First-principles data

* Cd2Mg2S3Se (No. 25): WC atomic volume 24.5 A^3/atom
* Tl2SnMg2Te4 (C2/m): mBJ theoretical E_g 1.12 eV
* Na2LiInBrCl5 (P1): r2SCAN meta-GGA enthalpy of formation -1.77 eV atom⁻¹
* AlAgSeS (P3m1): HSE06 hybrid DFT lowest zone-centre optic mode frequency (negative when imaginary) 15.57 1/cm
* Ag2ZnGeS4 (I-42m): PET-MAD-S 1.6 (machine-learned potential) lowest zone-centre optic mode frequency (negative when imaginary) 47.15 1/cm
* HfRhNiCu (No. 47), -1.6% isotropic strain within the (001) plane: DFT (PBEsol) theoretical E_g 0.00 eV
* ordered Mg0.6Zn0.4O (No. 166): PET-OMAD-S (machine-learned potential) polycrystalline shear modulus in the Voigt-Reuss-Hill approximation 94.27 GPa, Young's modulus (Voigt–Reuss–Hill average) 239.6 GPa, elastic tensor component C11 326.7 GPa, elastic tensor component C12 106.1 GPa, elastic tensor component C13 92.09 GPa, elastic tensor component C33 333.4 GPa
* BaWSe4 (No. 141), -1% isotropic strain within the (001) plane: DFT (PBEsol) energy relative to the unstrained structure 1.001 meV/atom, average in-plane stress (tensile positive) -0.475 GPa